crystal & space group & system & functional & remark & result \\
\hline
InGaZnO$_{4}$ & P2/m, no. 10 & P$_{O}$, with its cations ordered, on the O site with 3 In + 1 Zn neighbours at a mean 2.12 Å, net spin 0 μB at charge +7 and 1 μB at charge +6, in a metastable form at charge +7 & HISS & it has rearranged away from the named sites; one charge is never the lowest (negative U); an unsure charge correction; one vibration describes it poorly; from an extrapolated curve; such values missed their lab check & S (q = +6, from the q = +7 geometry) 89 \\
α-cristobalite SiO$_{2}$(101) with 4.9 Q³ silanols/nm² & - & O atom (in Cl2HHfO; bonded to H and Hf; accepting an H bond from O) of the adsorbed product of the step O-HfCl3* + H2O → O-HfCl2(OH)* + HCl (earlier: HfCl4 binds at O-H and loses Cl as HCl), coverage 0.61 per nm² & HSE06 ΔSCF on r2SCAN+rVV10 geometries & not checked against measurements; the product may have lower forms & O 1s chemical shift referenced to the oxygen atom bonded to 2 H in the free H$_{2}$O molecule -1.86 eV \\